LAK on r2SCAN geometries gives Mo-doped ZnO (P63mc, 2.78% of Zn sites substituted, 1.2×10²¹ cm⁻³) (periodic array of neutral dopants, at the undoped r2SCAN lattice, site symmetry 3m, no spin-orbit coupling) (remark: not checked against measurements) a mean energy of the third-lowest minority-spin Mo d level in the conduction band (above the valence band edge) of 4.14 eV, a bottom of the third-lowest minority-spin Mo d level in the conduction band (above the valence band edge) of 3.92 eV, a top of the third-lowest minority-spin Mo d level in the conduction band (above the valence band edge) of 4.49 eV, a filling of the third-lowest minority-spin Mo d level in the conduction band of 0.0 % and a share on Mo of the third-lowest minority-spin Mo d level in the conduction band of 57 %.